Calculated properties

compound; symmetry; method; remark; enthalpy of formation [eV/atom]; experiment
Sc-Nb-Co compound ScNbCo4; F-43m; DFT (PBEsol); -; -0.26; -
Cu3BiSe4 (copper bismuth selenide); C2/m; DFT (r2SCAN); -; -0.17; -
Ti-Ru-Ni-Al compound Ti4RuNiAl6; Imm2; hybrid DFT (HSE06); -; -0.50; -
ε-titanium monoxide; -; mBEEF; -; -2.72; TiO (phase not stated): formation enthalpy = -518 kJ/mol (298 K)
AlB5N5P; P-6m2; MACE-MPA-0 (machine-learned potential); doubtful: it includes the strain energy of another functional's geometry; 0.97; -
Ti-Al compound TiAl7; Fm-3m; hybrid DFT (HSE06); -; -0.14; -
TiNiSi3; Cmmm; DFT (r2SCAN); -; -0.42; -
TiCuSi; P63/mmc; RPA@r2SCAN; -; -0.44; -
Ta-Nb-W-Al compound Ta2NbW2Al4; C2/m; DFT (r2SCAN); -; -0.16; -
MoSiO2; P3m1; rev-vdW-DF2; -; -1.36; -
Na2CuSnCl6 (sodium copper tin chloride); R3; DFT (PBEsol); -; -1.22; -
La4BiS7 (lanthanum bismuth sulfide); P-4m2; SevenNet-0 (machine-learned potential); -; -1.72; -